DFT results

Si(100)-(2×1), with one OH and one H on each dimer, and every OH on the same side of the row, C atom (in COS; bonded to O and S, and to Si of the surface) of reacted COS (inserted into a surface Si-Si bond), coverage 0.85 per nm² by r2SCAN ΔSCF on r2SCAN+rVV10 geometries (remark: its lab check passed, but had no case like this; the surface is metastable, as it has a lower form; other products may be lower; less sure, as electrons probably drifted into a level that the hole pulls down) -> BE(C 1s) relative to E_vac of the surface prior to adsorption (single-line experimental calibration) 290.53 eV